Calculated properties

Crystal	Method	Density of states within about 0.4 eV of the Fermi energy [states/eV per atom]
α-Hf	DFT (PBE)	0.863